When the band of the umbrella of CH3 bonded to Si (6 modes per cell) on amorphous SiO2 with 4.1 Si-CH3 per nm² (1.5 nm² cell) is calculated with rev-vdW-DF2 (remark: not checked against measurements; one small patch, and a learned potential made the glass), the IR intensity per cell with the field normal to the surface is 51 km/mol.
When the band of the rock of NH2 bonded to Si (mixed with the bend of NH bonded to two Si; 7 modes per cell) at the reacting site before the step N-MoF5* + NH3 → N-MoF4(NH2)* + HF (earlier: MoF6 binds at N-H and loses F as HF; one surface proton had also moved) on β-Si3N4(0001) functionalized with NH2 at 6.0/nm² and NH at 6.0/nm² (1.5 nm² per periodic cell) is calculated with r2SCAN+rVV10 (remark: not checked against measurements; less sure, as it couples to atoms that were held), the IR intensity per cell with the field normal to the surface is 23 km/mol.
We ran PBEsol on the band of the Si-H stretch of SiH3 bonded to Si (one mode per cell) at the reacting site before the step SiH3* → SiH* + H2(g) (at two bonded surface atoms (Si-SiH3 and Si-H)) on Si(110) covered with hydrogen except at the reacting site (1.3 nm² per periodic cell) (remark: not checked against measurements; rough, from few k-points) and found that its infrared intensity per cell, sum of the two in-plane polarizations is 170 km/mol.
When the band of the antisymmetric deformation of CH3 bonded to N (mixed with the antisymmetric deformation of CH3 bonded to C; scissor of CH2 bonded to C and N; 6 modes per cell) at the reacting site after the step O-H* + Hf(NEtMe)4 → O-Hf(NEtMe)3* + HNEtMe on Ge(100)-(2×1) surface made up of H–Ge–Ge–OH dimers with all OH groups on one side of the row (1.3 nm² per periodic cell) is calculated with PBEsol (remark: not checked against measurements; the product may have lower forms), the IR intensity per cell with the field normal to the surface is 6.7 km/mol.